Calculated properties

crystal  symmetry  system  functional  mean density of states in a window of roughly ±0.4 eV centred on EF [states/eV per atom]
Bi2SnGa2  I4/mmm  silver dopant on a bismuth site (Ag_{Bi}), 1 of 10 replaced  MS-PBEl  0.486